Compound & Symmetry & System & Functional & Lowest zone-centre optic mode frequency (negative when imaginary) [cm-1] \\
\hline
IrSn$_2$ & Fm-3m & under 4 GPa pressure & PBE & 152.9 \\